{"compound": "Cs3Ag3P2", "space_group": "R-3m", "method": "PET-OMAD-S (machine-learned potential)", "frequency of the lowest Γ-point optical mode (negative values denote imaginary frequencies) [cm^-1]": 45.62}
{"compound": "Sn₂InAg", "space_group": "P4/mmm", "system": "strained +2.25% in shear between [100] and [001]", "method": "HSE06", "computed energy band gap [eV]": 0.0}